DFT results

Ge(100)-(2×1), with one OH and one H on each dimer, and every OH on the same side of the row, O atom (in CHO; bonded to C, and to Ge of the surface) of reacted CO (turned into CHO2 (with OH from the slab, on Ge)), coverage 0.78 per nm² | PBEsol ΔSCF on r2SCAN+rVV10 geometries (remark: not checked against measurements; other products may be lower) | O 1s XPS chemical shift referenced to the O atom bonded to C in the free CO molecule: -5.61 eV
amorphous InZnO_x (In/Zn = 1/2), H atom (of a hydroxyl; nearest O at 0.993 and 1.69 Å; its O has Zn at 2.01 Å (which has 3 O), In at 2.12 Å (5 O), In at 2.62 Å (7 O)) at an O vacancy holding two H (charge +2; as one H on metal and a hydroxyl; the missing O was bonded to 1 In and 3 Zn; nearest metals Zn at 1.9 Å, Zn at 2.0 Å, In at 2.2 Å, Zn at 2.2 Å and Zn at 2.8 Å) | LAK on r2SCAN geometries (remark: such values missed their lab check, which had only other elements; a learned potential made the glass) | NQCC C_Q for ²H: 0.205 MHz | asymmetry parameter of the nuclear quadrupole interaction: 0.08
polar orthorhombic (Pca21) HfO2 with S on 3.12% of the anion sites, stress-free, Hf32O62S2 cell, lowest unconstrained path found for polarization reversal in 32 formula units | r2SCAN+rVV10 (remark: the saddle is unconfirmed) | cell volume per cation at the saddle point: 33.70 Å^3 | calculated Eg (at the transition state): 3.44 eV
wurtzite ZnO with Ca on 41.7% of the cation sites, stress-free, one quasi-random Zn28Ca20O48 cell | HSE06 on r2SCAN+rVV10 geometries (remark: this method missed its lab check) | calculated Eg (counting any defect levels): 3.44 eV
ZnI adsorbed on the Cu (111) facet | rev-vdW-DF2 (remark: an adsorbate has partly split; some starts fell apart, so it may be short-lived) | nearest surface Cu distance from adsorbate I: 2.70 Å | d(Zn–I) in the adsorbate: 3.11 Å
W on the Sc site at the Σ3 (112)[1-10] symmetric tilt GB in L1_2 Al₃Sc, solute concentration per unit boundary area: 0.61 nm⁻² | r2SCAN + Landauer transport (remark: this method missed its lab check on pure metals' clean boundaries; may not be converged) | added area-specific resistance vs. the undoped boundary: 0.11 fΩ m² | resistance–area product (RA): 1.89 fΩ m² | electron reflection coefficient R (mean): 51.5 % | conductance per area from the Landauer formula: 0.2725 ×10¹⁵ S/m²
Hf₀.₅Zr₀.₅O₂:Ba,Ta (3.12 and 6.25 cat%, respectively) in the monoclinic P21/c phase, fully relaxed, single Zr₁₅Hf₁₄Ta₂BaO₆₄ SQS | r2SCAN+rVV10 (remark: not checked against measurements) | direction-averaged optical permittivity: 4.81
bare AlN(10-10), F atom (in F4Mo; bonded to Mo, and to Al of the surface; F-Mo 2.17 Å, F-surface Al 1.79 Å; one of 2 alike) of reacted MoF6 (split into F4Mo (on Al and N) and 2 × F (on Al)), coverage 1.08 per nm² | r2SCAN on r2SCAN+rVV10 geometries (remark: other products may be lower; less sure, as electrons probably drifted into a level that the hole pulls down) | final-state partial charge on F from Bader analysis, including the charge of the core hole: -0.04 e | core-hole-induced increase in the adsorbate's Bader electron count (overestimates CT): 0.30
acetylacetone (enol) adsorbed on β-Si3N4(0001) with 6.0 Cl and 6.0 NH per nm², associative (non-dissociative) adsorption at 0.67 nm⁻² | ωB97M-V//r2SCAN+rVV10 (remark: not checked against measurements) | ΔE_ads (negative means binding): -0.46 eV
anatase TiO₂ supercell of 8 formula units with 1 La and 1 Ta substituting for Ti, minimum-energy configuration among those examined, symmetry P1, at zero applied stress, ideal anatase axes ordered a ≤ b | DFT-LDA (remark: the same calculation in r2SCAN+rVV10 missed its lab check; the cell is polar, so this may be a frozen ferroelectric's response) | soft-mode dielectric strength normalised to the sum over all polar phonons (E ∥ a): 0.12 | c-axis soft-mode contribution normalized to the c-axis ionic dielectric constant: 0.21
NiSi2 (Fm-3m), Fe migration by the vacancy mechanism, on Ni's site, paired with a vacancy of Ni | PBEsol on r2SCAN geometries (remark: the same calculation in r2SCAN missed its lab check) | activation energy of diffusion at a fixed vacancy concentration: 4.49 eV
reaction Ru(CH3)Cp(CO)2* → Ru(CH2)Cp(CO)2* + H* on Ru(0001) precovered with 1.9 (Cp) per nm², surface cell area 1.59 nm² | rev-vdW-DF2 (remark: this method missed its lab check on clean surfaces' barriers; the clean surface's value is doubtful) | ETS(covered) − ETS(clean), both relative to the gas phase: 0.21 eV
solid Ga(C8H11N2)2(Me) (C8H11N2 has SMILES CC(C)N=Cc1ccc[n-]1), molecular crystal, space group P21/c, 8 formula units per primitive cell, hypothetical packing copied from the Al analogue | rev-vdW-DF2 (remark: this method missed its lab check on differences between like compounds; this functional's sublimation energies depend on the pseudopotentials) | energy of sublimation in the static-lattice approximation: 132.6 kJ/mol | heat of sublimation at 298 K (approximated as static energy − 2RT): 127.6 kJ/mol | crystal dissociation energy into unrelaxed monomers: 138.3 kJ/mol | energy change on relaxing an isolated molecule from its crystal geometry: -5.7 kJ/mol
TiN (Fm-3m), adsorbed atomic O on the (100) surface, unreconstructed, with the step along [010], on the vicinal (501) surface with terraces 10.5 Å wide, one O per 8.4 Å of step, with O at the step, bonded to 1 N of the terrace, 1 Ti of the step's foot and 1 Ti of the terrace | DFT (PBEsol) | height relative to the unrelaxed step edge: -0.86 Å | in-plane offset Δx from the unrelaxed step edge in the step-down direction: 3.69 Å | minimum O-N distance: 1.46 Å
HfO₂ in the tetragonal P42/nmc structure with Y replacing 12.5% of the cations, charge-balanced by vacancies on 3.12% of the O sites, in-plane cell vectors of the polar phase's (001) plane scaled by -2% biaxial strain, own orientation of lowest energy, one special quasi-random Hf₂₈Y₄O₆₂ cell | DFT (PBEsol) (remark: not checked against measurements; the tetragonal cell is distorted, and is tetragonal only on average) | pseudocubic lattice parameter, shortest axis: 4.954 Å | intermediate pseudocubic lattice parameter: 5.134 Å | longest edge of the pseudocubic cell: 5.163 Å
Si–Si bond rupture in aqueous medium with HF as the etching species (silicon represented by the cluster SiH₂(SiH₃)–SiH₃), A-type (associative) path, +1 explicit H2O, 1 M etchant | ωB97M-V/SMD//B3LYP-D4 (remark: this method missed its lab check) | gas-phase electronic contribution to the activation free energy at 25 °C: 189.1 kJ/mol | continuum solvation contribution to the Gibbs energy of activation at 25 °C: -86.1 kJ/mol | contribution of the zero-point energy change to the free energy of activation at 25 °C: 7.8 kJ/mol | thermal enthalpy contribution to ΔG‡ at 25 °C: 1.2 kJ/mol | contribution of the entropy of activation to ΔG‡ at 25 °C (−TΔS‡): 37.2 kJ/mol
extra Ge atom in amorphous SiOₓ with x = 1.5, εF = Eg/2, referenced to the VBM | DD-PBE0 on r2SCAN geometries (remark: not checked against measurements; the glass is a bond-switching model; no lower charge was tried) | most stable charge state: 0.00 e
one Si atom on free-standing single-layer 1H-WSe₂ with an opposite-face Se divacancy of minimal separation | transition-state theory on RPBE-D3(0) on r2SCAN+rVV10 geometries (remark: not checked against measurements; bonds of the sheet break open; only between two bound sites, not for getting free; leaving the opening costs more; rough, by a factor of ten or more; no tunnelling) | log10 of the rate constant in s⁻¹ for crossing the barrier through the sheet from the landing site at 25 °C: -16.0 | log10 of the rate constant in s⁻¹ for crossing the barrier through the sheet from the landing site at 400 °C: 0.1
amorphous Ga-Zn oxide (Ga:Zn = 2:1), Zn atom (bonded to 4 O at 1.96 to 2.05 Å), defect-free, quenched sample 4 | LAK on r2SCAN geometries (remark: such values missed their lab check; a learned potential made the glass; the sign means little, as η is near 1) | ⁶⁷Zn quadrupole coupling constant (C_Q): -17.4 MHz
Sn-doped layered hexagonal Zn₀.₆₇Mg₀.₃₃O with charge-compensating cation vacancies (Sn on 4.17%, vacancies on 4.17% of cation sites), layers held flat, fully relaxed, single Zn₂₈Mg₁₆Sn₂O₄₈ SQS | HSE06 on r2SCAN+rVV10 geometries (remark: not checked against measurements) | energy relative to the wurtzite-type (B4) structure: 25.1 meV per formula unit
Si2N2O (Cmc21), Cr on Si's site, charge +1, spin 1/2, about C1 symmetry, nucleus: Si with 1 O at 1.61 Å and 3 N at 1.70 to 1.77 Å, 3.0 Å from the atom with the most spin | PBEsol on HSE06 geometries | net unpaired spin inside the atomic Voronoi polyhedron: 0.010 electrons
ligand-exchange pathway from Ta(CH₃O)₅ + SiH₂Cl₂ to Ta(CH₃O)₄Cl + SiH₂ClOCH₃ in the gas phase | PW6B95-D3(BJ)//ωB97X-D3(BJ) (remark: not checked against measurements) | reaction enthalpy ΔHr (298 K): -47.4 kJ/mol
antiparallel bilayer of CdI₂-type ZnBr₂ on HfSe₂ with AbC BaC stacking, site order bottom to top, uppercase = anion, coherently strained layers | HSE06-D3(BJ) on r2SCAN+rVV10 geometries (remark: not checked against measurements) | potential step ΔV (upper minus lower vacuum): 40.1 mV
α-AlF₃(01-12) at its fivefold-coordinated site, ligand transfer F* + B(CH3)3 → CH3* + BF(CH3)2, which hands CH3 to a top Al atom (originally bonded to 5 F), 1.92 nm² surface cell | transition-state theory on ωB97M-V//r2SCAN+rVV10 (remark: r2SCAN+rVV10 missed its lab check on barriers; the products lie above the transition state) | log10 of the rate constant (s⁻¹) from the adsorbed state at 150 °C: 4.4 | log10 of the rate constant (s⁻¹) from the adsorbed state at 250 °C: 5.9 | log10 of the rate constant (s⁻¹) from the adsorbed state at 350 °C: 7.0